| compound | space group | observed | functional | remark | E_form [eV atom⁻¹] |
|---|---|---|---|---|---|
| SnGeSe4 | Cmmm | - | GGA-PBEsol | - | -0.04 |
| Cd6S3Se2Te | C2/m | - | HSE06 | doubtful: it includes the strain energy of another functional's geometry | -0.56 |
| ScNiSi | P-62m | - | GGA-PBEsol | - | -0.86 |
| SnSc2MgO6 | R3 | - | LDA | - | -3.07 |
| SnZn2SiN4 | I-4 | - | r²SCAN | - | -0.50 |
| Al3W8C | P422 | - | MACE-MPA-0 (machine-learned potential) | - | 0.25 |
| SnHfPd6 | Fm-3m | - | TM | - | -0.71 |
| Y6SbAs3Se2 | C2 | - | r²SCAN | - | -1.88 |
| Ti2MoS4Se2 | P-6m2 | - | LDA | doubtful: it includes the strain energy of another functional's geometry | -1.16 |
| Na2RbH3 | Immm | - | mBEEF | - | -0.29 |
| Zn4SSe2Te | Cmmm | - | HSE06 | - | -0.46 |
| Li2SiTeO6 | R3 | - | LDA | doubtful: it includes the strain energy of another functional's geometry | -2.27 |
| Hg6ZnTe7 | R3m | - | rev-vdW-DF2 | doubtful: it includes the strain energy of another functional's geometry | -0.11 |
| Ni4Y2Si2AsP | Amm2 | - | HSE06 | - | -1.00 |
| InCd2LiTe2Se2 | Fmm2 | - | AM05 | - | -0.60 |
| CdHg2Cu2Te5 | R3m | - | GGA-PBEsol | - | -0.07 |
| Pb2Mn2S3Te | Pm | - | HSE06 | not the ground state | -0.71 |
| AlSBr | C2/m | - | PET-OMat-S+D3(BJ) (machine-learned potential) | - | -1.25 |
| MgWN2 | P63mc | - | r2SCAN+SOC | - | -0.71 |
| AlPSiSe | P3m1 | - | MACE-MPA-0+D3(BJ) (machine-learned potential) | - | -0.37 |
| SnAu | P21/m | SnAu (hexagonal, P63/mmc): formation enthalpy -30.5 kJ/mol (298 K) | PET-OMat-S (machine-learned potential) | - | -0.19 |
| Al4ScSb5 | I-4 | - | r²SCAN | - | -0.31 |
| MoVN2 | P312 | - | r²SCAN | - | -0.86 |
| RhRbTe2 | R-3m | - | WC | doubtful: it includes the strain energy of another functional's geometry | -0.61 |